Calculated properties

Compound & System & Method & Remark & Nuclear quadrupole interaction constant C_Q(¹¹⁵In) [MHz] & EFG asymmetry parameter η \\
\hline
amorphous InGaZnO4 (cooled at 270 K/ps) & In atom (bonded to 5 O; 3.80 Å from the defect) at an O vacancy holding one H (charge -1; as H on metal; the missing O was bonded to 1 In, 1 Ga and 2 Zn; nearest metals Ga at 1.9 Å, In at 2.2 Å, Zn at 2.2 Å, Zn at 2.7 Å and Zn at 3.6 Å) & DFT-r2SCAN & such values missed their lab check, which had only other elements; a learned potential made the glass; it may ionize in a larger cell; metals trap two of the electrons, and in HSE06 such forms are almost never as stable as charge +1 & 165 & 0.16 \\